DFT results

CePrH₆ (P4/mmm) / PBE / largest local spin magnetic moment μ_spin 2.029 μB
inverse Heusler Mn₂CoAl(1 1 0) surface (F4̄3m), 4.0 Å thick film / SCAN / largest local spin magnetic moment μ_spin 3.996 μB
Mg3MnO4 (C2/m) / r²SCAN+rVV10 / largest local spin magnetic moment μ_spin 4.157 μB
MnFeAlGaF₁₀ (Cm) / r²SCAN+rVV10 / largest local spin magnetic moment μ_spin 4.124 μB / energy relative to the composition-weighted average of MnFeGa₂F₁₀ and MnFeAl₂F₁₀ in their C2/m forms 1.540 meV/atom